First-principles data

With the study of adsorption in HSE06+D4 (starting from r2SCAN's structures), we obtain for the (101̄4) surface of rhombohedral VTiC₂ in R3̄m an adsorption energy of H by HSE06+D4 of -0.27 eV, an adsorption energy of N by HSE06+D4 of 0.16 eV and an adsorption energy of H less that of N by HSE06+D4 of -0.43 eV. Calculations on the (001) surface of monoclinic CuPbAgTe₃ in P2₁/m with the study of adsorption in HSE06+D4 (starting from r2SCAN+rVV10's structures) (remark: at this coverage) yield an adsorption energy of H by HSE06+D4 of 0.42 eV and an adsorption energy of H less that of CO by HSE06+D4 of 0.63 eV. With the study of adsorption in HSE06+D4 (starting from r2SCAN's structures), we obtain for the (101̄4) surface of rhombohedral HfScN₂ in R3̄m an adsorption energy of H by HSE06+D4 of -0.27 eV. Calculations on the (010) surface of orthorhombic InScS₃ in Cmc2₁ with the study of adsorption in HSE06+D4 (starting from r2SCAN's structures) (remark: at this coverage) yield an adsorption energy of H by HSE06+D4 of 1.46 eV. Calculations on the (010) surface of AlSbO4 in Cmmm with the study of adsorption in HSE06+D4 (starting from r2SCAN's structures) (remark: at this coverage) yield an adsorption energy of H by HSE06+D4 of 1.234 eV. Calculations on the (100) surface of tetragonal BaGe₂P₂ in P4₂mc with the study of adsorption in HSE06+D4 (starting from r2SCAN+rVV10's structures) (remark: at this coverage) yield an adsorption energy of H by HSE06+D4 of -0.68 eV. Calculations on the (102) surface of tetragonal Sn₂Ag₆Ba in P4/mmm with the study of adsorption in HSE06+D4 (starting from r2SCAN+rVV10's structures) yield an adsorption energy of H by HSE06+D4 of -0.03 eV. With the study of adsorption in HSE06+D4 (starting from r2SCAN's structures), we obtain for the (103) surface of tetragonal Ru₂SiB₂ in I4/mmm an adsorption energy of H by HSE06+D4 of -0.81 eV. Calculations on the (001) surface of orthorhombic InRhNiLa in Pmma with the study of adsorption in HSE06+D4 (starting from r2SCAN's structures) yield an adsorption energy of H by HSE06+D4 of -0.24 eV, an adsorption energy of CO by HSE06+D4 of -0.41 eV and an adsorption energy of H less that of CO by HSE06+D4 of 0.17 eV. With the study of adsorption in HSE06+D4 (starting from r2SCAN's structures), we obtain for the (101̄0) surface of hexagonal Nb₅Ge₃B in P6₃/mcm an adsorption energy of H by HSE06+D4 of -1.14 eV, an adsorption energy of N by HSE06+D4 of -1.49 eV and an adsorption energy of H less that of N by HSE06+D4 of 0.35 eV. With the study of adsorption in HSE06+D4 (starting from r2SCAN's structures), we obtain for the (100) surface of tetragonal AlInBaTe₄ in P4/nbm an adsorption energy of H by HSE06+D4 of 1.35 eV. With the study of adsorption in HSE06+D4 (starting from r2SCAN's structures), we obtain for the (100) surface of orthorhombic CdAg₂SiSeS₃ in Pmn2₁ (slab: large) (remark: at this coverage) an adsorption energy of H by HSE06+D4 of 0.83 eV. Calculations on the (212) surface of triclinic Hf₇N₈ in P1̄ with the study of adsorption in HSE06+D4 (starting from r2SCAN's structures) yield an adsorption energy of H by HSE06+D4 of -0.44 eV. Calculations on the (001) surface of monoclinic Ni₃BaAs₂ in C2/m with the study of adsorption in HSE06+D4 (starting from r2SCAN's structures) yield an adsorption energy of H by HSE06+D4 of -0.32 eV. With the study of adsorption in HSE06+D4 (starting from r2SCAN's structures), we obtain for the (110) surface of beta-FeSi₂ an adsorption energy of H by HSE06+D4 of -0.84 eV. With the study of adsorption in HSE06+D4 (starting from r2SCAN's structures), we obtain for the (110) surface of chalcopyrite AlAgTe₂ an adsorption energy of H by HSE06+D4 of 0.74 eV. Calculations on the (111) surface of cubic Ag₂Pd₆S in Fm3̄m with the study of adsorption in HSE06+D4 (starting from r2SCAN's structures) yield an adsorption energy of H by HSE06+D4 of -0.98 eV. Calculations on the (211) surface of cubic perovskite SnBaO₃ with the study of adsorption in HSE06+D4 (starting from r2SCAN's structures) yield an adsorption energy of H by HSE06+D4 of -0.73 eV. With the study of adsorption in HSE06+D4 (starting from r2SCAN's structures), we obtain for the (110) surface of tetragonal Bi₂TlO₆ in P4₂/mnm an adsorption energy of H by HSE06+D4 of -2.51 eV. Calculations on the (100) surface of monoclinic Zr₄C₃ in C2/m with the study of adsorption in HSE06+D4 (starting from r2SCAN's structures) yield an adsorption energy of H by HSE06+D4 of -1.52 eV, an adsorption energy of Cl by HSE06+D4 of -3.45 eV and an adsorption energy of H less that of Cl by HSE06+D4 of 1.93 eV. With the study of adsorption in HSE06+D4 (starting from r2SCAN's structures), we obtain for the (100) surface of cubic Nb₃ZrC₄ in Pm3̄m an adsorption energy of H by HSE06+D4 of -0.033 eV. Calculations on the (001) surface of monoclinic ScSbS₃ in P2₁/m with the study of adsorption in HSE06+D4 (starting from r2SCAN+rVV10's structures) yield an adsorption energy of H by HSE06+D4 of 1.04 eV. Calculations on the (001) surface of tetragonal Ti₂N in P4/nmm with the study of adsorption in HSE06+D4 (starting from r2SCAN's structures) yield an adsorption energy of H by HSE06+D4 of -1.04 eV, an adsorption energy of OH by HSE06+D4 of -2.01 eV and an adsorption energy of H less that of OH by HSE06+D4 of 0.97 eV. Calculations on the (010) surface of monoclinic ordered Mg₀.₂₅Zn₀.₇₅O in Cm with the study of adsorption in HSE06+D4 (starting from r2SCAN's structures) (remark: at this coverage) yield an adsorption energy of H by HSE06+D4 of 0.564 eV.